Computed values

At the DFT-PBEsol level, Zn4SnSb (P4/mmm) shows a lowest optical phonon frequency at Γ (imaginary shown as negative) of 12.14 cm-1.

According to DFT-PBEsol, AlBN$_2$ (P$\bar{4}$m2, no. 115) has a lowest optical phonon frequency at Γ (imaginary shown as negative) of 230.7 cm-1, an average κ$_L$ at room temperature of 129.5 W/m-K, a phonon thermal conductivity κ$_{ph}$ in the plane normal to c at room temperature of 150.1 W/m-K, a c-axis component of the lattice thermal conductivity tensor at room temperature of 88.35 W/m-K and a mean κ$_{lat}$ of the monoisotopic crystal at room temperature of 132.9 W/m-K.